Formula & System & Theory & Remark & Result \\
\hline
the reaction RhCl(CO)2* → RhCl(CO)* + CO* on Rh(111) precovered with 6.0 O per nm² & 1.01 nm² cell & rev-vdW-DF2 & this method missed its lab check on clean surfaces' barriers; the barrier may be too high, as the path starts above the reactants' lowest state & forward barrier Ea,fwd, referenced to the adsorbed reactant 0.31 eV; saddle-point energy with respect to the gaseous reactant -2.20 eV; coverage-induced shift of the transition-state energy from its clean-surface value, both relative to the gas phase 1.09 eV \\
amorphous Al₂O₃ surface with an OH density of 7.2 nm⁻² & reaction tBuCOOH → O2CtBu* + H* (by O-H scission; tBuCOOH = pivalic acid), A = 1.11 nm² per cell & optB88-vdW//r2SCAN+rVV10 & r2SCAN+rVV10 missed its lab check on barriers; includes a surface proton's move; one patch of a glass that a learned potential made; the slab has a lower form & Ea from the adsorbed state 0.34 eV \\